Simulation summary

Q: What does r2SCAN+rVV10//rev-vdW-DF2 give for the reaction Rh(C2H4)2(acac)(g) + 3 Zn(C2H5)2(g) → Rh(s) + 3 Zn(g) + 19/2 C2H4(g) + 2 CO(g) + 7/2 H2(g) (acac: acetylacetonate) (remark: this method missed its lab check, putting depositions too far uphill)?
A: The reaction energy (electronic) is 12.21 eV, the ΔG_rxn (200 °C, each gas at 1 bar) is 1.86 eV, the ΔG_rxn (300 °C, each gas at 1 bar) is -0.02 eV and the ΔG_rxn (400 °C, each gas at 1 bar) is -1.89 eV.

Q: What does rev-vdW-DF2 give for an ordered monolayer of the thiol C11H25NS (R-SH → RS* + ½ H2, R = 11-aminoundecyl) on pristine Ru(0001) (4.54 molecules per square nanometre, with 2 in the computational cell) (remark: this kind of calculation missed its lab check; such changes were mostly too negative)?
A: The work function shift relative to the uncoated surface is -2.12 eV.